Simulation summary

With DFT-r2SCAN, we obtain for Mg$_{4}$NiZn$_{3}$ (P4/mmm) a formation energy from the elements of -0.09 eV per atom.
Calculations on Ho$_{2}$Ni$_{3}$B$_{6}$ (Cmmm) with DFT-r2SCAN yield a perceptual lightness L* of 78, a redness (a*) of 4, a b* coordinate in CIELAB colour space of 5 and a C* of 6.
With DFT-r2SCAN, we obtain for YRhAl$_{11}$ (C2/m) an interband contribution to ε$_{2}$ at 0.5 eV of 159, an interband contribution to ε$_{2}$ at 0.75 eV of 105, an interband contribution to ε$_{2}$ at 1 eV of 68, an interband contribution to ε$_{2}$ at 1.25 eV of 56, an interband contribution to ε$_{2}$ at 1.5 eV of 44 and an interband contribution to ε$_{2}$ at 2 eV of 28.
With DFT-r2SCAN, we obtain for Li$_{2}$Zr$_{2}$Ir$_{2}$SnGe (P$\bar{4}$m2) a shortest Li–Ge distance of 2.70 Å, a shortest Li–Zr distance of 2.70 Å, a shortest Zr–Ir distance of 2.72 Å and a shortest Ir–Sn distance of 2.78 Å.
Calculations on Ca$_{5}$SnTe$_{6}$ (C2/m) with r²SCAN+rVV10 yield a n(Sn 5s) per atom summed over filled states of 1.9, an occupied Sn 5s band center relative to the valence band maximum of -5.25 eV, a n(Sn 5p) per atom summed over filled states of 1.8, a n(Te 5s) per atom summed over filled states of 1.8, an occupied Te 5s band center relative to the valence band maximum of -10.32 eV and a n(Te 5p) per atom summed over filled states of 5.2.
With DFT-r2SCAN, we obtain for ScZr$_{2}$Si$_{2}$ (P4/mbm) an interband contribution to ε$_{2}$ at 0.5 eV of 42, an interband contribution to ε$_{2}$ at 0.75 eV of 39, an interband contribution to ε$_{2}$ at 1 eV of 31, an interband contribution to ε$_{2}$ at 1.25 eV of 25, an interband contribution to ε$_{2}$ at 1.5 eV of 17 and an interband contribution to ε$_{2}$ at 2 eV of 21.
With r²SCAN+rVV10, we obtain for HgCd2Te3 (Cmc21) an electron density-of-states effective mass of 0.062 m_0, an effective DOS N$_{c}$ (T = 300 K) of 3.9e+17 cm⁻³, an energy separation to the next conduction band of 0.81 eV, a hole mass of 0.78 m_0, a m*$_{DOS}$,h of 1.2 m_0 and an effective DOS N$_{v}$ (T = 300 K) of 3.3e+19 cm⁻³.
With DFT-r2SCAN, we obtain for CaFe$_{2}$AsP (I4mm) a volume of 17.4 A^3/atom.